Simulation summary

r2SCAN+U and HSE06 gives BiScCr₂O₆ (R3, no. 146) a static dielectric constant of 23.1. DFT (r2SCAN) gives KNaO (P4/nmm, no. 129) a mean on site force constant (K) of 42 N/m, a mean on site force constant (Na) of 74 N/m and a mean on site force constant (O) of 74 N/m. DFT (r2SCAN) predicts that La₃PdGa₅O₁₄ (P321, no. 150) has a strongest Raman line of 549 cm-1, a strongest Raman line percent of area of 24, a strongest Raman line efficiency of 220 ×10⁻⁹ per cm per sr, a total Raman efficiency of 930 ×10⁻⁹ per cm per sr and a mean electronic permittivity of 4.25. r2SCAN+U gives NiRhF₆ (R3̄, no. 148) (evaluated at temperature T = 600 K) a frequency below which heat is carried (50%) of 68 cm-1 and a frequency below which heat is carried (90%) of 179 cm-1.